Computed values

With HSE06-D3(BJ)//r2SCAN+rVV10, we obtain for the reaction O-Co(iPr-amd)* + N2H4 → O-Co(NHNH2)* + HiPr-amd (co-reactant's ligand exchange; following O-H* + Co(iPr-amd)2 → O-Co(iPr-amd)* + HiPr-amd; the grafted Co is bonded to one O and one OH of the surface; iPr-amd = N,N'-diisopropylacetamidinato) on α-cristobalite SiO2(101) with 4.9 Q3 silanols (single Si-OH) per nm² (slab model with a 1.63 nm² lateral cell) (remark: not checked against measurements; the reference surface isn't in its lowest form; the reference surface relaxed to a lower form) an E_ads before reaction (negative = bound) of -1.29 eV, a reaction energy from separated reactants to separated products of 0.67 eV, a reaction energy ΔE, separated reactants → separated products, at the most favorable site found of 0.55 eV, a reaction energy to the adsorbed product state, referenced to the separated reactants, before desorption of -1.08 eV and a desorption energy of the gaseous product of 1.75 eV.